First-principles data

## amorphous Al2O3 surface with OH at an areal density of 7.2 nm⁻², Pt atom (in a molecule with no bond to the surface; bonded to 8 C) of intact adsorbed Pt(MeCp)Me3, coverage 0.90 × 10¹⁴ cm⁻²
r2SCAN ΔSCF on r2SCAN+rVV10 geometries results
remark: not checked against measurements; one small patch, and a learned potential made the glass; the surface is metastable, as it has a lower form; less sure for a transition metal in a compound
core-level Pt 4f7/2 binding-energy shift (relative to Pt bonded to 8 C in gaseous Pt(MeCp)Me3): -0.60 eV
initial-state part of the Pt 4f7/2 shift (relative to Pt bonded to 8 C in gaseous Pt(MeCp)Me3): 0.11 eV
final-state (screening) part of the Pt 4f7/2 shift (relative to Pt bonded to 8 C in gaseous Pt(MeCp)Me3): -0.71 eV